Simulation summary

With LDA, we obtain for orthorhombic Ta2NbMn3Co3Ga3 (Imm2, no. 44) (remark: doubtful: it includes the strain energy of another functional's geometry) an energy of mixing from TaMnCoGa and NbMnCoGa in the F-43m structure of -0.266 meV/atom.